Simulation summary

| compound | space group | case | theory | remark | E_vac − E_F [eV] |
|---|---|---|---|---|---|
| V₃Mo₃Al | #2 | (0 1 0)-oriented surface, 11.3 Å film | DFT (PBEsol) | - | 4.29 |
| ScZr₂Fe | #62 | (1 1 0)-oriented surface, 7.7 Å film | HSE06 hybrid DFT | - | 3.08 |
| PtNi₂Si₃ | #160 | (112̄0)-oriented surface, 3.7 Å film | DFT (PBEsol) | doubtful: the cells may differ in a second way, such as a distortion that only some of them made, so their differences needn't come from the stated change | 4.89 |
| NiSnSb2 | P3m1 | (11-20) surface, 4.1 Å film | mBEEF | - | 4.81 |